Formula; Space group; Case; Functional; Remark; Result
PdTi2TaSi4; Pmmm; -; PBEsol; -; "a 3.663 Å; b-axis length 4.363 Å; c-axis lattice parameter 7.221 Å; ρ 7.130 g cm⁻³; average nearest-neighbor distance 2.555 Å; min. Si–1NN distance 2.538 Å"
SnCdO2; P4mm; -; HSE06@PBE; -; calculated band gap Eg 1.13 eV
Co3RhFe4; P4/mmm; -; PBEsol; -; total magnetic moment per atom 2.18 μ_B/atom
Sn3GeO8; Cmmm; -1% uniaxial strain along [010]; PBEsol; -; volume per atom 11.4 A^3/atom
V3NbO8; Pmmm; strained +4.5% in shear between [100] and [010]; PBEsol; -; total magnetic moment per atom 0.31 μ_B/atom
AlGaLi2O4; C2/m; -; PET-OMat-S (machine-learned potential); without LO-TO splitting; highest Γ-point phonon frequency 623 1/cm
NbGaO4; C2/m; +1.5% equibiaxial strain in (010); PBEsol; -; "d_max from O to its first coordination shell 2.213 Å; lattice strain Δd/d0 of the (010) planes -1.205 %"
GaSe; -; sheet, +2.25% biaxial strain in its plane; PBEsol+D3; without LO-TO splitting; highest Γ-point phonon frequency 310 1/cm
As2S3; C2/m; on the lattice of As2Se3; revPBE+D3(BJ); -; lowest optical-branch frequency at the BZ center (negative for an imaginary mode) 55.94 1/cm
WNbCN; P3m1; +2.25% equibiaxial strain in (0001); LDA; -; "near-Fermi-level density of states (DOS, window half-width ≈ 0.2 eV) 0.179 states/eV per atom; mean magnitude of the group velocity on the Fermi surface 3.095 10⁵ m/s"
WSSe; Pm; -2.4% equibiaxial strain in (001); GFN1-xTB (tight binding); -; "E(ε) − E(0) 14.78 meV/atom; direction-averaged in-plane stress σip (positive for tension) -5.788 GPa"
VHfO4; P-421m; FM; TPSS; -; total magnetic moment per atom 0.17 μ_B/atom